{"formula": "ordered Zr0.25Ti0.75O2", "sg": "Cmmm, no. 65", "xc": "DFT (LDA)", "hole effective mass (harmonic mean over directions) [m_0]": 2.425}
{"formula": "SrMgF4", "sg": "R-3m", "xc": "DFT-PBEsol", "hole effective mass (harmonic mean over directions) [m_0]": 3.255, "elastic stiffness c11 [GPa]": 94.03, "elastic stiffness c12 [GPa]": 88.59, "elastic stiffness c13 [GPa]": 70.05, "elastic stiffness c33 [GPa]": 139.8}
{"formula": "ordered Ge0.5Si0.5O2", "sg": "P21/c, no. 14", "xc": "PBE+D3", "hole effective mass (harmonic mean over directions) [m_0]": 1.322}
{"formula": "CaCO3", "sg": "Pnma, no. 62", "case": "-0.8% biaxial strain in the (001) plane", "xc": "DFT (LDA)", "hole effective mass (harmonic mean over directions) [m_0]": 2.562}
{"formula": "AlN", "sg": "P63/mmc", "xc": "DFT (LDA)", "hole effective mass (harmonic mean over directions) [m_0]": 1.905}
{"formula": "YNbO4", "sg": "P-4m2, no. 115", "xc": "mBJ", "remark": "doubtful", "hole effective mass (harmonic mean over directions) [m_0]": 1.553}
{"formula": "Ga4TeSe2S", "sg": "P3m1, no. 156", "case": "+1% uniaxial strain along [11-20], other dimensions held", "xc": "PBE+D3(BJ)", "hole effective mass (harmonic mean over directions) [m_0]": 0.263, "energy relative to the unstrained structure [meV atom⁻¹]": 0.580, "uniaxial tensile stress (negative in compression) [GPa]": 0.863}
{"formula": "K5CuS3", "sg": "P-62m, no. 189", "xc": "DFT-PBE", "remark": "doubtful", "hole effective mass (harmonic mean over directions) [m_0]": 5.235}